Within r²SCAN+rVV10, the (11-20) surface of Ni2AuInSb (space group P3m1) (4.2 Å film) is found to have a surface energy of 1.19 J/m².
The (11-20) facet of Sc4Pd2AuIn (space group R-3m) (slab thickness = 7.1 Å) was studied in MACE-MPA-0 (machine-learned potential), where its surface energy equals 0.95 J/m².
Within PET-MAD-S 1.6 (machine-learned potential), the (010) facet of K2PdS2 (space group Cmc21) (slab thickness = 17.2 Å) is found to have a surface energy of 0.62 J/m².
The (11-20) facet of Hf2CN4 (space group P-3m1) (slab thickness = 7.0 Å) was studied in DFT-PBEsol, where its surface energy equals 1.42 J/m².